First-principles data

LaZn<sub>5</sub>/6H-SiC(000-1) | r²SCAN | interface energy: 1.69 J/m²
Pd2Ge on ZnO(10-10) | r²SCAN | interface energy: 1.45 J/m²
NiSi/Si(100), with interfacial Ga | r²SCAN | interface energy: 1.31 J/m²
Hf<sub>2</sub>Cu/H-terminated diamond(111) | r²SCAN | interface energy: 0.81 J/m²
RuZn<sub>3</sub>/AlP(001) | r²SCAN | interface energy: 0.54 J/m²
ReB<sub>2</sub>/Si(100) | r²SCAN | interface energy: 2.58 J/m²
ZrCu5 on InGaAs2(001) | r²SCAN | interface energy: 0.29 J/m²
Ni<sub>3</sub>Sb/GaAs(100) | r²SCAN | interface energy: 0.95 J/m²
NiB on GaAs(001) | r²SCAN | interface energy: 0.77 J/m²
Nb4N5 on CdZnTe2(001) | r²SCAN | interface energy: 1.34 J/m²
PtIn2 on SiGe(110) | r²SCAN | interface energy: 0.85 J/m²
TiSi<sub>2</sub>/AlSb(110) | r²SCAN | interface energy: 1.43 J/m²
CaAg/GaN(000-1) | r²SCAN | interface energy: 1.06 J/m²
ScH<sub>2</sub>/GaN(10-10) | r²SCAN | interface energy: -0.02 J/m²
NiSi<sub>2</sub>/Ge(100) | r²SCAN | interface energy: 0.89 J/m²
HfRu/CdTe(110) | r²SCAN | interface energy: 1.07 J/m²
Ni<sub>5</sub>Ga<sub>3</sub>/Si(111) | r²SCAN | interface energy: 0.40 J/m²
HfNi<sub>2</sub>Si<sub>2</sub>/GaN(000-1) | r²SCAN | interface energy: 0.57 J/m²
HfB<sub>2</sub>/GaN(10-10) | r²SCAN | interface energy: 1.13 J/m²
Na/GaSb(100) | r²SCAN | interface energy: -1.29 J/m²
YSi/AlGaN<sub>2</sub>(0001) | r²SCAN | interface energy: 0.56 J/m²
Ga/AlGaAs<sub>2</sub>(110) | r²SCAN | interface energy: 0.68 J/m²
NiSi<sub>2</sub>/GaAs(110) | r²SCAN | interface energy: 0.93 J/m²
ScIr/ZnO(000-1) | r²SCAN | interface energy: -2.76 J/m²